First-principles data

1. ZnHgS2 (I-42d): r²SCAN hole mass (harmonic mean over directions) 0.286 m_e, highest zone-centre vibration of the computed cell 316.0 cm⁻¹
2. Rb$_{4}$TeSe (P4/mmm): PBEsol (remark: doubtful) hole mass (harmonic mean over directions) 2.395 m_e
3. SrCaNCl (R-3m): r²SCAN (remark: doubtful) hole mass (harmonic mean over directions) 2.723 m_e
4. Ca$_{2}$SnTe$_{3}$ (P-3m1): LDA hole mass (harmonic mean over directions) 0.320 m_e
5. BeZn4Se5 (I-4): MGGAC hole mass (harmonic mean over directions) 0.384 m_e
6. LiSi$_{2}$P$_{3}$ (Imm2): r²SCAN hole mass (harmonic mean over directions) 0.589 m_e
7. Al3As2Sb (Imm2): vdW-DF3-opt1 (remark: doubtful) hole mass (harmonic mean over directions) 0.227 m_e
8. Mg$_{3}$Zn$_{3}$S$_{2}$Se$_{2}$Te$_{2}$ (C2): WC (remark: doubtful) hole mass (harmonic mean over directions) 0.372 m_e